First-principles data

r2SCAN+U gives monoclinic Ba3CuNb2O9 (space group No. 12) an electrons per atom (filled shells, Ba 5p) of 5.9, a band centre from the valence band top (filled shells, Ba 5p) of -10.44 eV, an electrons per atom (filled shells, Cu 3d) of 9.2, a band centre from the valence band top (filled shells, Cu 3d) of -3.23 eV, an electrons per atom (filled shells, Nb 4d) of 2.6 and a band centre from the valence band top (filled shells, Nb 4d) of -3.40 eV.
r2SCAN+rVV10 gives monoclinic Tl3NpSb2Te6 (space group No. 12) an electrons per atom (filled shells, Tl 6s) of 1.9, a band centre from the valence band top (filled shells, Tl 6s) of -5.11 eV, an electrons per atom (filled shells, Tl 6p) of 1.1, an electrons per atom (filled shells, Np 6d) of 2.0, an electrons per atom (filled shells, Np 5f) of 4.2 and a band centre from the valence band top (filled shells, Np 5f) of -0.68 eV.
DFT-r2SCAN predicts that monoclinic W2Ru3Os3 (space group No. 6) has an electrons per atom (filled shells, W 5d) of 4.9, a band centre from the Fermi level (filled shells, W 5d) of -2.99 eV, an electrons per atom (filled shells, Ru 4d) of 7.2, a band centre from the Fermi level (filled shells, Ru 4d) of -2.91 eV, an electrons per atom (filled shells, Os 5d) of 6.8 and a band centre from the Fermi level (filled shells, Os 5d) of -3.25 eV.
r2SCAN+rVV10 predicts that Rb2La2US6 (space group C2/m) has an electrons per atom (filled shells, U 5f) of 2.9, a band centre from the valence band top (filled shells, U 5f) of -0.70 eV, an electrons per atom (filled shells, S 3p) of 4.8 and a band centre from the valence band top (filled shells, S 3p) of -2.47 eV.
DFT-r2SCAN predicts that Pd8Sb2Se (space group C2/m) has an electrons per atom (filled shells, Pd 4d) of 9.4, a band centre from the Fermi level (filled shells, Pd 4d) of -2.97 eV, an electrons per atom (filled shells, Sb 5s) of 1.5, a band centre from the Fermi level (filled shells, Sb 5s) of -10.55 eV, an electrons per atom (filled shells, Sb 5p) of 3.2 and a band centre from the Fermi level (filled shells, Sb 5p) of -4.65 eV.
r2SCAN+rVV10 gives GdErH2Br4 (space group P-6m2) an electrons per atom (filled shells, Br 4p) of 5.3 and a band centre from the valence band top (filled shells, Br 4p) of -2.14 eV.
DFT-r2SCAN predicts that La3Y4 (space group I4/mmm) has an electrons per atom (filled shells, La 5d) of 2.4, a band centre from the Fermi level (filled shells, La 5d) of -0.95 eV, an electrons per atom (filled shells, La 4f) of 0.1, a band centre from the Fermi level (filled shells, La 4f) of -0.60 eV, an electrons per atom (filled shells, Y 4d) of 1.9 and a band centre from the Fermi level (filled shells, Y 4d) of -0.88 eV.
DFT-r2SCAN predicts that hexagonal SrPuN2 (space group No. 194) has an electrons per atom (filled shells, Pu 6d) of 1.7, a band centre from the valence band top (filled shells, Pu 6d) of -2.81 eV, an electrons per atom (filled shells, Pu 5f) of 5.0, a band centre from the valence band top (filled shells, Pu 5f) of -1.23 eV, an electrons per atom (filled shells, N 2p) of 4.1 and a band centre from the valence band top (filled shells, N 2p) of -2.47 eV.